Simulation summary

## Rh2Si-terminated MnP-type RhSi(101) / 7 atomic planes of N-terminated rock-salt TiN(111) / Rh2Si-terminated MnP-type RhSi(101) junction, written from the bottom layer up, lattice-matched with 4:14:4 surface cells, strains up to 3.8%, close-packed rows misoriented by 8° at the lower interface and 8° at the upper, upper lead in the same crystal orientation as the lower
DFT-r2SCAN results
remark: an idealized interface; a lower structure may exist
net Bader charge on the lower RhSi per unit interface area: 7.3 e/nm²
net Bader charge per unit area of the TiN: -15.0 e/nm²
Q_Bader/A of the upper RhSi: 7.7 e/nm²